First-principles data

Compound, System, Method, Remark, Mean ICOHP of the intact back bonds to O before the modification (lifted surface Sr bonded to 5 Br of the added atoms) [eV], Mean ICOHP of the intact back bonds to O after the modification (lifted surface Sr bonded to 5 Br of the added atoms) [eV]
"initially bare tetragonal SrTiO3(001), SrO-ended, after adsorbing 7.4 HBr per nm²", 1.21 nm² cell, r2SCAN+rVV10, "a rebuilt layer, which a real surface needn't reach; from a provisional projection", -0.74, -0.24